Calculated properties

When Ag₂PO₃F in C2/c is calculated with DFT (r2SCAN), the effective electron mass at 15° to the a direction is 0.43 mₑ, the electron effective mass along [010] is 0.52 mₑ and the effective mass of electrons at an angle of 15° to the normal of the ab plane is 0.52 mₑ.

When V3TeI4Br3 in P1 is calculated with r2SCAN+U+rVV10, the m_e* at 12° from b is 4.0 mₑ, the effective mass of electrons at an angle of 11° to the normal of the ab plane is 7.2 mₑ and the effective electron mass at 10° to the a direction is 14 mₑ.

When Sr2Ru3O8 in C2/m is calculated with DFT (r2SCAN), the effective electron mass at 5° to the c direction is 4.1 mₑ, the electron effective mass along [010] is 20 mₑ and the electron effective mass at 5° from the normal to the bc plane is 21 mₑ.

We ran DFT (r2SCAN) on HfNa₂Si₄O₁₁ in C2/c and found that its electron effective mass m_e* at 7° to [101] is 0.49 mₑ, its electron effective mass along [010] is 0.54 mₑ and its electron effective mass m_e* at 21° to [101̄] is 0.56 mₑ.

We ran DFT (r2SCAN) on AgYS₂ in P2/m and found that its electron effective mass along [010] is 0.60 mₑ, its electron effective mass m_e* at 8° to [101̄] is 0.88 mₑ and its electron effective mass m_e* at 6° to [101] is 1.3 mₑ.

When AlGaCu₂Te₄ in I4̄2m is calculated with r2SCAN+rVV10, the electron effective mass in the ab plane is 0.19 mₑ and the electron m* (∥ c) is 0.28 mₑ.

When Ti₂ZrCaO₇ in C2 is calculated with DFT (r2SCAN), the electron effective mass m_e* at 12° to [101] is 4.8 mₑ, the electron effective mass m_e* at 3° to [101̄] is 5.6 mₑ and the electron effective mass along [010] is 5.8 mₑ.

We ran r2SCAN+rVV10 on InMg₂K₂Cl₇ in I4/mmm and found that its electron effective mass in the ab plane is 0.70 mₑ and its electron m* (∥ c) is 3.5 mₑ.

We ran DFT (r2SCAN) on MgTe₆O₁₃ in R3̄ and found that its electron effective mass in the ab plane is 4.1 mₑ and its electron m* (∥ c) is 5.7 mₑ.

When C₁₂H₁₀Cl₂N₂O₄Pd in P1̄ is calculated with r2SCAN+rVV10, the electron effective mass m_e* at 5° to [11̄1̄] is 1.1 mₑ, the electron effective mass m_e* at 29° to [11̄1] is 9.7 mₑ and the effective electron mass at 25° to the a direction is 20 mₑ.

We ran r2SCAN+rVV10 on PrH₂Br in R3̄m and found that its electron effective mass in the ab plane is 0.72 mₑ and its electron m* (∥ c) is 1.4 mₑ.

We ran DFT (r2SCAN) on Al₃Ca₆Si₈N₁₈ in P1 and found that its electron effective mass m_e* at 12° to [11̄0] is 3.1 mₑ, its effective electron mass at 13° to the c direction is 12 mₑ and its electron effective mass m_e* at 17° to [111̄] is 25 mₑ.